First-principles data

Calculations on Ge-doped monoclinic Hf$_{0.5}$Zr$_{0.5}$O$_2$ (P21/c) with 6.25% of cation sites substituted (polar-phase (111) in-plane lattice, ε$_∥$ = -1%, this phase in its lowest-energy epitaxial orientation, single quasirandom Hf$_{15}$Zr$_{15}$Ge$_2$O$_{64}$ supercell) with r2SCAN+rVV10 (remark: the monoclinic phase is strongly distorted) yield an effective coordination number of Ge of 5.5, a mean bond length of Ge of 1.911 Å, an effective coordination number of Hf of 6.3, a mean bond length of Hf of 2.115 Å, an effective coordination number of Zr of 6.2 and a mean bond length of Zr of 2.118 Å.